DFT results

Crystal & Symmetry & System & Method & Remark & Formation energy [eV/atom] \\
\hline
MgBeSn2P4 & I-4 & - & r2SCAN+rVV10 & doubtful: it includes the strain energy of another functional's geometry & -0.32 \\
Ge$_2$Nb$_2$W & P4/mbm, #127 & - & MACE-MPA-0 (machine-learned potential) & - & -0.24 \\
Cu$_7$GaSi$_2$ & I4/mmm, #139 & - & r2SCAN & - & -0.01 \\
CoFeNi$_4$ & Pmm2, #25 & - & SOGGA & doubtful: it includes the strain energy of another functional's geometry & -0.02 \\
BaSrIr2 & Pmc21 & - & optB88-vdW & doubtful: it includes the strain energy of another functional's geometry & -0.28 \\
Y8GaSe4S3 & R-3m & - & PBEsol & - & -1.84 \\
NiS$_4$V$_2$ & C2/m, #12 & - & vdW-DF2 & doubtful: it includes the strain energy of another functional's geometry & -0.74 \\
Bi$_2$CaIn$_2$Sn & Pmc2$_1$, #26 & - & HSE06 & doubtful: it includes the strain energy of another functional's geometry & -0.21 \\
Co$_3$Fe$_2$Mn$_2$ & I4/mmm, #139 & - & r2SCAN & - & 0.06 \\
Hf$_2$S$_3$TaTe$_3$ & Cm, #8 & two-dimensional crystal, 1-layer & HSE06+D3(BJ) & doubtful: it includes the strain energy of another functional's geometry & -1.02 \\
NaTaOCl4 & C2/m & sheet, 1 layer & LDA & doubtful: it includes the strain energy of another functional's geometry & -1.96 \\
Au$_2$Mg$_4$Pd & R-3m, #166 & - & PBEsol & - & -0.58 \\